Calculated properties

Calculations on Ni2Zn3Ge (space group Fd-3m) with r2SCAN yield a unscreened plasma energy of free electrons of 4.83 eV, a plasmonic quality −ε1/ε2 at 633 nm of 0.12, a sunlight absorbed by an opaque piece of 39 %, a daylight through a 10 nm film of 18 % and a mean interband ε2 from 800 to 2500 nm of 23.
With r2SCAN+U, we obtain for Mo1 O6 V2 (space group No. 136) a unscreened plasma energy of free electrons of 2.54 eV, a least unscreened plasma energy over polarisations of 2.20 eV, a lowest plasmon of 10.45 eV, a sunlight absorbed by an opaque piece of 74 %, a daylight through a 10 nm film of 80 % and a width of hyperbolic range of 0.00 eV.
With r2SCAN, we obtain for Al13 Ca7 (space group No. 164) a unscreened plasma energy of free electrons of 3.58 eV, a least unscreened plasma energy over polarisations of 2.32 eV, a lowest plasmon of 12.94 eV, a plasmonic quality −ε1/ε2 at 633 nm of 0.08, a sunlight absorbed by an opaque piece of 37 % and a daylight through a 10 nm film of 21 %.
With r2SCAN, we obtain for Al1 Au2 Ba1 Ga1 (space group No. 129) a unscreened plasma energy of free electrons of 4.50 eV, a least unscreened plasma energy over polarisations of 3.13 eV, a lowest plasmon of 10.58 eV, a plasmonic quality −ε1/ε2 at 633 nm of 0.93, a sunlight absorbed by an opaque piece of 31 % and a daylight through a 10 nm film of 30 %.